Hg8Cd3MnTe12 (P1) | r2SCAN+rVV10 | largest local moment: 4.35 μ_B | magnetisation μ0M: 0.00 T | min(E_non-FM) − EFM: -7 meV per magnetic atom
MgIrSb (F-43m) | r2SCAN | crystal density: 9.35 g/cm³ | decomposition energy ΔEd (compound minus competing phases): 12 meV per atom | crystal binding energy relative to isolated atoms: 4.24 eV per atom | density of states at the Fermi energy: 0.57 per eV per atom
HfTi3P2 (I4mm) | r2SCAN | cell volume per atom: 15 Å3/atom
Mo9O26 (P2/c) | HSE06 | calculated minimum direct band gap: 0.12 eV